Compound & Space group & Functional & Volume [Å³ per atom] \\
\hline
Nb$_{2}$InSn & No. 187 & DFT-r2SCAN & 24 \\
SrCuIn5 & P4mm & DFT-r2SCAN & 26 \\